Calculated properties

| Crystal | Symmetry | Method | Remark | Result |
|---|---|---|---|---|
| intermetallic SrRhZnIn | R3m | DFT (r2SCAN) | - | plasma frequency 3.82 eV; rms electron group velocity at E_F 4.03 ×10⁵ m/s; resistivity–mean free path product (ρλ) 18.0 ×10⁻¹⁶ Ω m²; smallest principal plasma frequency 1.65 eV; largest principal plasma frequency 4.53 eV; resistivity–mean free path product along the best axis 13.8 ×10⁻¹⁶ Ω m² |
| InSbS2 | R-3m | r2SCAN+rVV10 | - | plasma frequency 4.38 eV; rms electron group velocity at E_F 11.0 ×10⁵ m/s; resistivity–mean free path product (ρλ) 28.2 ×10⁻¹⁶ Ω m²; smallest principal plasma frequency 1.15 eV; largest principal plasma frequency 5.30 eV; resistivity–mean free path product along the best axis 19.3 ×10⁻¹⁶ Ω m² |
| LaFeSi2 (lanthanum iron silicide) | P-1 | DFT (r2SCAN) | - | net magnetic moment μ 0.0 μ_B/atom |
| Gd2W3O12 (gadolinium tungsten oxide) | Pbcn | DFT (r2SCAN) | - | valence-band separation E_v1 − E_v2 within the VBM spin channel 0.00 eV |
| intermetallic ScAuGa | P-62m | DFT (r2SCAN) | metallic, and in good metals electrons carry most of the heat | B/G 1.92; longitudinal wave speed c_L 4.55 km s⁻¹; shear-wave speed c_s 2.52 km s⁻¹; average acoustic velocity 2.81 km s⁻¹; Debye temp. 318 K; minimum lattice thermal conductivity 0.77 W m⁻¹ K⁻¹ |
| In5P3S3 | Pmm2 | r2SCAN+rVV10 | - | computed smallest direct gap 1.14 eV |
| intermetallic CuZn | C2/m | DFT (r2SCAN) | - | unscreened Drude plasma energy 9.14 eV; minimum unscreened ħω_p over polarizations 8.95 eV; energy of the lowest plasmon mode 12.65 eV; −Re(ε)/Im(ε) at a wavelength of 633 nm 2.1; solar energy absorption of an opaque layer 20 %; T_lum (film thickness 10 nm) 42 % |
| Li3WF7 | R3m | hybrid DFT (HSE06) | - | computed electronic band gap 3.3 eV |
| AcBa2SbO6 | C2/m | hybrid DFT (HSE06) | - | computed smallest direct gap 5.61 eV; computed band gap in the presence of spin-orbit coupling 5.17 eV; computed direct band gap with SOC 5.62 eV |
| Hf2GeP | P63/mmc | DFT (r2SCAN) | - | per-atom electron population of the occupied P(3p) states 3.8; band center ε_3p − E_F of occupied P states -4.21 eV |
| W2O5 (tungsten oxide) | P2/m | r2SCAN+U | - | C46 -1.0 GPa |
| EuHCl | P4/nmm | r2SCAN shifted to the HSE06 gap | - | long-wavelength refractive index 2.02; ε_∞ 4.09; index of refraction at 589 nm 2.16; birefringence Δn at long wavelengths 0.053; Δn(589 nm) 0.115; direct absorption onset at α = 1 μm⁻¹ 2.35 eV |
| Sr2Cu4SnAs3 (strontium copper tin arsenide) | P-4m2 | DFT (r2SCAN) | - | interband ε_2 at 0.5 eV 61; interband ε_2 at 0.75 eV 39; interband ε_2 at 1 eV 21; interband ε_2 at 1.25 eV 13; interband ε_2 at 1.5 eV 7.6; interband ε_2 at 2 eV 5.8 |
| Sr2Sb (strontium antimonide) | I4/mmm | r2SCAN+rVV10 | - | electric field gradient V_zz at Sb -3.47 ×10²¹ V/m²; EFG asymmetry parameter η at the Sb site 0.00; modulus of the antimony nuclear quadrupole coupling e²Qq/h 45.6 MHz; max. NQR freq. (Sb) 13.7 MHz |
| K3Sc2VSe6 | C2/m | r2SCAN+rVV10 | - | hull distance 17 meV atom⁻¹; atomization energy per atom 4.34 eV/atom; density 4.06 g/cc |
| C24H26N4O14Zn | P-1 | r2SCAN+rVV10 | - | hull distance 317 meV atom⁻¹; atomization energy per atom 4.80 eV/atom; density 1.74 g/cc |
| Ba2FeF6 (barium iron fluoride) | Cmce | r2SCAN+U | - | m_h* along c 40 mₑ; m_h* (∥ b) 40 mₑ |
| RbMnTe2 (rubidium manganese telluride) | I-4m2 | r2SCAN+rVV10 | - | optical dielectric constant (real part, 633 nm) 3.0; imaginary part of the relative permittivity at 633 nm 0.33 |
| Ti2Na2Si2O9 | Pbcn | DFT (r2SCAN) | - | per-atom electron population of the occupied Ti(3d) states 1.9; normalized first moment of the occupied Ti 3d projected density of states about the VBM -2.61 eV; per-atom electron population of the occupied Si(3p) states 0.9; normalized first moment of the occupied Si 3p projected density of states about the VBM -4.37 eV; per-atom electron population of the occupied O(2p) states 5.1; normalized first moment of the occupied O 2p projected density of states about the VBM -2.20 eV |
| intermetallic Sr3Sn4Bi | I4/mcm | DFT (r2SCAN) | - | DOS(E_F) 0.54 per eV per atom |
| intermetallic Tm2Au2Sn | P42/mnm | DFT (r2SCAN) | - | shortest Au–Au distance 2.82 angstrom; shortest Tm–Au bond length 2.87 angstrom; shortest Au–Sn bond length 3.06 angstrom |
| Sc2HfAgN (scandium hafnium silver nitride) | P4/mmm | DFT (r2SCAN) | - | cell volume per atom 17 Å³/atom |
| ZrWMoO8 | P3m1 | hybrid DFT (HSE06) | - | computed smallest direct gap 4.78 eV; computed band gap in the presence of spin-orbit coupling 4.71 eV; computed direct band gap with SOC 4.71 eV |
| intermetallic Sr5LaMg6 | Immm | DFT (r2SCAN) | - | interband ε_2 at 0.5 eV 76; interband ε_2 at 0.75 eV 38; interband ε_2 at 1 eV 19; interband ε_2 at 1.25 eV 13; interband ε_2 at 1.5 eV 12; interband ε_2 at 2 eV 12 |